Simulation summary

Compound, Space group, Method, Result
tetragonal rutile vanadium dioxide, -, r2SCAN+U, electron effective mass m_n* (density of states) 1.9 m_e; effective DOS N_c (T = 300 K) 6.4e+19 cm⁻³; energy distance to the next-lowest conduction band with the same spin orientation 0.00 eV; separation between the spin-up and spin-down conduction band minima 0.93 eV; hole mass 2.1 m_e; hole density-of-states effective mass 6.1 m_e
CaIr₃Si₇, "R3̄c, #167", r²SCAN, Ca-3d N(E_F) per eV per Ca atom 0.18; Ir-5d N(E_F) per eV per Ir atom 0.17; Si-3p N(E_F) per eV per Si atom 0.20
NiRuSi₂, "P2₁, #4", r²SCAN, reflectivity for light of wavelength 450 nm 45 %; reflectivity for light of wavelength 550 nm 47 %; reflectivity for light of wavelength 633 nm 44 %; reflectivity for light of wavelength 650 nm 44 %
Ti₄CuAuN₂, "P6̄m2, #187", r²SCAN, Cu-site V_zz -7.06 ×10²¹ V/m²; quadrupole asymmetry parameter for copper 0.00; magnitude of the Cu quadrupole coupling constant 37.6 MHz; highest ν_NQR(Cu) 18.8 MHz; N-site V_zz -0.21 ×10²¹ V/m²; quadrupole asymmetry parameter for nitrogen 0.00